- ZrSi2(010)/Li2PdO2(001) stack, coincidence cell 2: r²SCAN+rVV10 with HSE06 band edges (remark: this method failed a lab check: a barrier's change between two metals on one substrate) Schottky barrier height for electrons 1.03 eV, Schottky barrier height for holes 2.21 eV
- Pnma Ca2SiO4(010) on R-3m RbTbSe2(10-14), fit 2: r²SCAN+rVV10 work per unit area to separate the interface into two free surfaces 0.916 J/m2, shortest interatomic distance across the interface 2.17 angstrom, interface dipole potential step ΔV -0.893 eV
- Pr2O2S(0001)/MoSe2(0001): r²SCAN+rVV10 with HSE06 band edges (remark: 4f levels left out) valence band discontinuity ΔEv (positive if higher in Pr2O2S) -0.496 eV, conduction band discontinuity ΔEc (positive if higher in Pr2O2S) 1.98 eV
- Imm2 Cu2SnTe3(101) on Fm-3m CeO2(111): r²SCAN+rVV10 with HSE06 band edges (remark: this method failed a lab check: a barrier's change between two metals on one substrate) Schottky barrier height for electrons 0.763 eV, Schottky barrier height for holes 2.71 eV
- F-43m AlP(110) on Fm-3m CaF2(110): r²SCAN+rVV10 with HSE06 band edges valence band discontinuity ΔEv (positive if higher in AlP) 5.93 eV, conduction band discontinuity ΔEc (positive if higher in AlP) -1.29 eV
- P4/nmm CaHBr(001) on Fd-3m ZnAl2O4(100): r²SCAN+rVV10 shortest interatomic distance across the interface 2.25 angstrom, interface dipole potential step ΔV -0.657 eV
- HfSeS/PtS2 bilayer: HSE06 with r²SCAN's spin-orbit shift computed band gap Eg of PtS2 2.62 eV, computed band gap Eg of HfSeS 1.41 eV
- film of Sc2C(0001) on hexagonal CdSe(0001)A: r²SCAN+rVV10 (remark: this method failed a lab check: work of separation) work per unit area to separate the interface into two free surfaces 2.40 J/m2